First-principles data

Fm-3m Ag(111) on P63mc GaN(11-20)
functional: r²SCAN+rVV10 with HSE06 band edges
remark: this method failed a lab check: a barrier's change between two metals on one substrate
electron barrier: 1.07 eV
hole barrier: 2.12 eV
lab value: Ag on GaN: Schottky barrier for electrons = 0.95 eV ((01-10) face, n-type, UHV cleaved, secondary electron threshold)